DFT results

the RPA on formation and cohesion (on r²SCAN's orbitals) run on CrB2 in P63/mmc finished: ΔE_f^RPA = -0.24 eV atom⁻¹, E_coh (RPA) = 5.17 eV atom⁻¹ [measured: CrB2 (C32, hexagonal, P6/mmm): formation enthalpy -31 kcal/mol, or -0.448 eV/atom]
r2SCAN run on K₃DyF₆ in P3̄m1 finished: mean atomic volume = 17.1 A^3/atom